Simulation summary

HfTiN₂Se [C2/m]
functional: DFT-HSE06
remark: doubtful: it includes the strain energy of another functional's geometry
formation energy referenced to the P3̄m1 phases of Ti₂N₂Se and Hf₂N₂Se: 18.67 meV atom⁻¹

Ba3IrC3N3 [P63/m], (0001) surface, 8.6 Å film
functional: DFT-HSE06
remark: doubtful: it includes the strain energy of another functional's geometry
γ_surf: 0.56 J m-2

sodium chromium fluoride (Na₂CrF₄) [P2₁/c], (010) slab, film thickness 9.4 Å
functional: vdW-DF-C09
remark: doubtful: it includes the strain energy of another functional's geometry
γ_surf: 0.60 J m-2

yttrium indium phosphide (YIn₇P₈) [P4/mmm], two solute atoms far from each other
functional: DFT-r2SCAN
closest separation of the Y atom pair: 5.557 Å

Ni2MnFe [C2]
functional: DFT-r2SCAN
remark: doubtful
V/N: 11.9 Å^3/atom

CaAgBi intermetallic [Cmc2₁], neutral point defect Cuᵢ, relative to the pure elements, supercell of 24 atoms
functional: vdW-DF2
remark: doubtful: it includes the strain energy of another functional's geometry
E_f: 1.57 eV

ordered In₁.₅Ga₁.₅N₂As [Cm], neutral point defect V_In (next to 1 As and 3 N), simulation box of 36 atoms
functional: DFT-r2SCAN
electronic DOS in a window of about ±0.4 eV centered on the Fermi energy: 0.115 states/eV per atom

cesium thulium sulfide (CsTmS₂) [R3̄m], (112̄0) slab, film thickness 4.0 Å
functional: DFT-HSE06
maximum spin magnetic moment on a single atom: 1.959 Bohr magnetons

Ba2HgO2Br2 [C2/m], Te substituting for Br, 1 in 8
functional: r2SCAN+rVV10
total spin moment per cell: 1 Bohr magnetons
maximum spin magnetic moment on a single atom: 0.590 Bohr magnetons

Fe₂Co₃Pt₅ intermetallic [P4/mmm]
functional: DFT-PBEsol
ΔH_f: -0.12 eV atom⁻¹

Nb₄VGa₃ intermetallic [I4/mcm], (101) slab, film thickness 11.1 Å
functional: r2SCAN+SOC
remark: doubtful: it includes the strain energy of another functional's geometry
γ_surf: 2.35 J m-2

YNi6Ge6 [P6/mmm]
functional: HISS
electronic DOS in a window of about ±0.4 eV centered on the Fermi energy: 0.299 states/eV per atom